First-principles data

| Crystal | Symmetry | System | Functional | Electronic density of states near the Fermi level (within about 0.2 eV) [states/eV per atom] |
|---|---|---|---|---|
| tetragonal intermetallic NbPd | P4/mmm | (110) slab, 7.9 Å film | BLYP | 1.164 |